r2SCAN run on zirconium replacing Hf at the (101) twin boundary in monoclinic HfO2, most stable site, charge 0, one solute atom per 0.82 nm² finished: shortest Zr–O interatomic distance involving the solute = 2.06 Å, Zr solute charge from Bader analysis = 2.69 e, atomic volume of the Zr solute (Voronoi) = 9.8 Å3
r2SCAN on HSE06 geometries run on alpha-quartz silicon dioxide (#154), pair made of a substitutional S impurity at the O site and a substitutional Al impurity at the Si site, charge +2, spin 1/2, about C1 symmetry, nucleus: O with 1 S at 1.58 Å and 1 Si at 1.74 Å, 1.58 Å from the atom with the most spin finished: oxygen-17 quadrupole coupling constant (QCC) = -9.75 MHz, spin density integrated over the atom's Voronoi cell = 0.170 electrons
r2SCAN+rVV10 on rev-vdW-DF2 geometries run on bare Ta(110), ordered monolayer of the phosphonic acid C11H25O4P (R-PO(OH)2 → RPO3H* + ½ H2, R = 11-hydroxyundecyl) (remark: not checked against measurements; a small difference, which magnifies errors) finished: ΔE_rxn per additional molecule for a coverage change from 3.72 to 4.35 nm⁻² (exothermic if negative) = -4.0 eV, ΔE_rxn per additional molecule for a coverage change from 4.35 to 5.21 nm⁻² (exothermic if negative) = -3.5 eV
rev-vdW-DF2 run on Al2O3(1-102) (α phase, clean surface), ordered monolayer of the carboxylic acid C11H5F17O2 (R-COOH → RCOO* + H*, R = 1H,1H,2H,2H-perfluorodecyl, H* on a surface anion), 3.08 molecules/nm², 3 per cell (remark: not checked against measurements) finished: ΔE_rxn per molecule (vs uncoated surface + gas, negative if favourable) = -3.65 eV, grafting energy per unit area from the vapour onto the ungrafted surface (negative = favourable) = -11.2 eV/nm²
r2SCAN+rVV10 run on parallel bilayer of GaS with its upper layer shifted 5/12 of the cell's long diagonal from AbbA AbbA stacking, at -2% biaxial strain, sites lettered from the bottom, anions in capitals, AbbA BccB is at 1/3 (remark: not checked against measurements) finished: ΔE_stack w.r.t. AbbA BccB = 6.60 meV per unit cell, interlayer separation measured between the facing planes of atoms = 3.269 Å, electrostatic potential of the top vacuum region relative to the bottom one = -7.7 mV
r2SCAN+rVV10 run on bare (010) face of beta-phase Ga2O3, reaction Ga(tfac)* + Htfac(g) → Ga(tfac)2* + H* (on O) (tfac = trifluoroacetylacetonate) at a top Ga atom (originally bonded to 3 O), surface unit cell of 1.37 nm² (remark: not checked against measurements; a state may be metastable; crowded by its periodic images; the surface is metastable, as it has a lower form) finished: reaction energy of the ligand uptake step = -2.51 eV
rev-vdW-DF2 run on the reaction CH3CH2I* → CH2CH2I* + H* on Ir(111) precovered with 1.9 (MeCp) per nm², 1.61 nm² cell (remark: this method missed its lab check on clean surfaces' barriers; the clean surface's cell may differ in width; further bonds break past the saddle) finished: transition-state destabilisation relative to the clean surface, both energies referenced to the gas (positive = less stable) = 0.39 eV
HSE06 run on cubic carbon (#227), pair made of a C self-interstitial and substitutional S, charge +1, spin 1/2, about C1 symmetry, nucleus: S with 5 C at 1.65 to 1.78 Å, part of the defect, 2.79 Å from the atom with the most spin finished: ³³S quadrupolar coupling constant C_Q = 6.00 MHz, asymmetry of the EFG tensor = 0.72, spin density integrated over the atom's Voronoi cell = 0.012 electrons, N_p↑ − N_p↓ in the atom's PAW sphere = 0.005 electrons, d-projected spin magnetization within the atom's PAW sphere = 0.006 electrons
r2SCAN run on F-43m GaAs containing 6.9×10²⁰ cm⁻³ of Pb_Ga defects (3.12% of Ga sites), neutral dopants in a periodic supercell, undoped r2SCAN lattice parameters, without SOC (remark: not checked against measurements; its carriers are neither clearly free nor bound; the conduction band edge is ill-defined) finished: shift due to doping of the lowest-lying minority-spin state of the split conduction band minimum (CBM) = -0.218 eV, spectral weight of the lowest level of the split conduction band edge (minority spin) = 44 %, doping-induced conduction-band-edge shift ΔE_c for the second-lowest split component (minority spin) = 0.059 eV, spectral weight of the second-lowest CBM-derived level (minority spin) = 54 %
RPBE//rev-vdW-DF2 run on decomposition of SiCl3I* into SiCl3* and I* over Ni/Si-terminated NiSi(010) (lattice constants ordered b < a < c) finished: apparent activation energy relative to the gas-phase reactant = 0.80 eV
PBEsol on HSE06 geometries run on zinc-blende InP (F-43m), Ge on P's site, charge 0, spin 1/2, about C1 symmetry, nucleus: In with 3 P at 2.56 to 2.58 Å and 1 Ge at 2.58 Å, 2.58 Å from the atom with the most spin (remark: sensitive to the k-mesh; the isotropic part lacks core polarization) finished: Fermi contact hyperfine parameter a of ¹¹⁵In = -42.0 MHz, anisotropic ¹¹⁵In hyperfine interaction constant b (A∥ = a + 2b) = 2.68 MHz
r2SCAN run on amorphous In-Ga-Zn oxide (In:Ga:Zn = 2:1:3), O atom (bonded to 2 In, 1 Ga and 1 Zn; 3.97 Å from the defect) at an O vacancy holding two H (charge 0; as two H on metals; the missing O was bonded to 1 Ga and 3 Zn; nearest metals Zn at 1.9 Å, Zn at 2.0 Å, Zn at 2.5 Å, Ga at 3.2 Å and Zn at 3.3 Å) (remark: such values missed their lab check; a learned potential made the glass) finished: nuclear quadrupole coupling constant C_Q of ¹⁷O = 2.78 MHz, asymmetry η_Q of the quadrupole coupling tensor = 0.55